Computed values

compound	symmetry	theory	remark	mean electron effective mass [m_e]
LiAlSe2O8	C2/m, monoclinic	PBEsol	-	0.58
BaSnS2	Pm, monoclinic	optB88-vdW	-	0.37
Cu2ZnSiS2Se2	Fmm2	BLYP	-	0.11
Be8SeO7	P3m1, trigonal	HSE06	-	0.58
Na6Al2As3P	Cm, monoclinic	PBEsol	-	0.15
XeBr2	I4/mmm, tetragonal	r2SCAN+D3(BJ)	doubtful	0.70
Na3AgAu2F6	C2/m, monoclinic	PBEsol	-	0.98
RbCdIrI2Br2Cl2	P1, triclinic	PBEsol	-	1.33
K2MgSiS4	I-42m, tetragonal	PBEsol	doubtful	0.30
ScSbO4	P21/c	PBEsol	-	0.46
I4Br3F	Imm2, orthorhombic	r2SCAN+D3(BJ)	-	0.84
Li2Ba2PAs	P-6m2	r2SCAN+D3(BJ)	doubtful	0.41
Cd4ZnS4Se	R3m, rhombohedral	PBEsol	-	0.11
SrCa2As2	P-3m1	r2SCAN	-	0.71
LiMgZrAu	F-43m, cubic	revTPSS	doubtful: the gap is so narrow that the bands may be inverted	0.28
K2TlBiI4Br2	P1, triclinic	PBEsol	-	0.47
HfTi2Ru3Fe3Ge3	Imm2	r2SCAN	doubtful	1.46
Mg3HgO4	Cmmm, orthorhombic	PBEsol	-	0.22
MgCd2Zn3Te6	Cm	PBEsol	-	0.09
HgZn5Se2Te4	P3m1	MVS	-	0.19
YVS4	P-1, triclinic	r2SCAN+D3(BJ)-ATM+SOC	doubtful	2.05
CsLaLuF7	Amm2, orthorhombic	SOGGA	-	0.63
Au2SnGeBr6	R-3, rhombohedral	r2SCAN	doubtful: the cell's symmetry or starting geometry may have kept it from a lower structure	0.27
AlIn3GeO8	Cm	r2SCAN+rVV10	-	0.26